Task: estimate the r²SCAN result for CrCo2 (Cmcm).
Answer: mean spins with what they induce (Cr) 2.66 μB

Task: estimate the r²SCAN result for Pr2PdGa12 (P4/nbm).
Answer: elastic constant (C11) 120 GPa, elastic constant (C12) 46.5 GPa, elastic constant (C13) 52.7 GPa, elastic constant (C33) 164 GPa, elastic constant (C44) 55.3 GPa and elastic constant (C66) 40.8 GPa

Q: What does r2SCAN+rVV10 give for Pa3Sb4 (I-43d)?
A: The log moment slope with log volume is 1.05 and the hydrostatic bulk modulus is 82.2 GPa.

Q: What does r2SCAN shifted to the HSE06 gap give for Sc3BS6 (Cmc21)?
A: The refractive index at 589 nm (along a) is 2.96, the refractive index at 589 nm (along b) is 2.86 and the refractive index at 589 nm (along c) is 2.88.

Q: What does r2SCAN+rVV10 give for Sn-119 Moessbauer spectrometry of MnSn2Cl6 (P42/mnm)?
A: The isomer shift against CaSnO3 or SnO2 (Sn) is 4.38 mm/s, the quadrupole splitting (Sn) is 0.19 mm/s, the field gradient Vzz (Sn) is -2.27 ×10²¹ V/m² and the field gradient's asymmetry (Sn) is 0.48.

Q: What does r2SCAN+rVV10 give for C10H16N4Se3 (P21)?
A: The electron mass (at 5° from a) is 2.8 m_e, the electron mass (along b) is 3.9 m_e and the electron mass (at 5° from the normal to the ab plane) is 12 m_e.

Q: What does r²SCAN give for Ta2NiRuSn2 (I-42d)?
A: The bulk modulus is 173 GPa.

Task: estimate the r²SCAN result for Sr2ErCu2GaO7 (Ima2).
Answer: elastic constant (C44) 70.8 GPa, elastic constant (C55) 49.5 GPa and elastic constant (C66) 51.8 GPa